When Rb2PdCl3Br (Amm2) is calculated with GGA-PBEsol (remark: doubtful), the direction-averaged hole mass mh (harmonic mean) is 3.690 mₑ.

When Cu2GdMg (Fm-3m) is calculated with HSE, the volume is 19.2 Å^3/atom.

We ran WC on VWGe2Si2 (Cm) (remark: doubtful: it includes the strain energy of another functional's geometry) and found that its formation energy per atom is -0.26 eV atom⁻¹.

When molybdenum mononitride (MoN) (P63/mmc) (-0.5% strain applied along the [0001] axis) is calculated with HSE12s, the density of electronic states g(E) within roughly 0.2 eV on either side of the Fermi level is 0.273 states/eV per atom, the energy relative to the unstrained structure is 0.619 meV/atom and the uniaxial stress (+ tensile, − compressive) is -3.616 GPa.